First-principles data

According to DFT-HSE06, CdCrF5 (C2/c) has a largest sphere-integrated Cr moment magnitude of 2.40 μ_B.
At the DFT-HSE06 level, Gd5Mo2O12 (P1) shows a largest sphere-integrated Gd moment magnitude of 6.88 μ_B and a largest sphere-integrated Mo moment magnitude of 0.63 μ_B.